- amorphous Ga-Zn oxide (Ga:Zn = 2:1), Zn atom (neighbours O at 1.90, 2.00, 2.02 and 2.09 Å; nearest metal Zn at 2.80 Å; 4.15 Å from the defect) at an O vacancy holding two H (charge +1; as H2; the missing O was bonded to 2 Ga and 2 Zn; nearest metals Ga at 2.2 Å, Ga at 2.3 Å, Zn at 2.3 Å, Zn at 2.4 Å and Zn at 3.4 Å): r²SCAN (remark: not checked against measurements; a learned potential made the glass; the isotropic part lacks core polarization; this form is never the stable one in HSE06) ⁶⁷Zn isotropic hf coupling 11.5 MHz, smallest-magnitude principal value of the ⁶⁷Zn hyperfine tensor 11.1 MHz, principal ⁶⁷Zn HFCC (middle in magnitude) 11.3 MHz, largest-magnitude principal component of the zinc-67 hyperfine interaction 12.2 MHz
- amorphous In-Ga-Zn oxide (In:Ga:Zn = 1:1:4), Zn atom (neighbours O at 1.95, 1.96 and 1.98 Å; nearest metal Zn at 2.72 Å; 1.78 Å from the defect) with the most spin in its sphere at an O vacancy (charge +1; the missing O was bonded to 4 Zn; nearest metals Zn at 1.8 Å, Zn at 2.1 Å, Zn at 3.1 Å, Zn at 3.2 Å and In at 3.4 Å): HSE06 on r²SCAN geometries (remark: not checked against measurements; a learned potential made the glass; it may ionize in a larger cell; the isotropic part lacks core polarization; this form is never the stable one in HSE06) ⁶⁷Zn isotropic hf coupling 295 MHz, smallest-magnitude principal value of the ⁶⁷Zn hyperfine tensor 284 MHz, principal ⁶⁷Zn HFCC (middle in magnitude) 288 MHz, largest-magnitude principal component of the zinc-67 hyperfine interaction 314 MHz
- amorphous Ga-Zn oxide (Ga:Zn = 5:1), Zn atom (neighbours O at 1.92, 1.97, 2.03, 2.10 and 2.37 Å; nearest metal Zn at 3.00 Å; 4.25 Å from the defect) at an O vacancy with two H 3.8 and 4.0 Å away (charge +1; as unbonded H and H on metal; the missing O was bonded to 3 Ga; the metals nearest to the vacant site are Ga at 1.7 Å, Ga at 2.1 Å, Ga at 2.5 Å, Ga at 3.0 Å and Ga at 3.4 Å): r²SCAN (remark: a learned potential made the glass; the isotropic part lacks core polarization; this form is never the stable one in HSE06) ⁶⁷Zn isotropic hf coupling 5.9 MHz, smallest-magnitude principal value of the ⁶⁷Zn hyperfine tensor 5.2 MHz, principal ⁶⁷Zn HFCC (middle in magnitude) 5.5 MHz, largest-magnitude principal component of the zinc-67 hyperfine interaction 6.9 MHz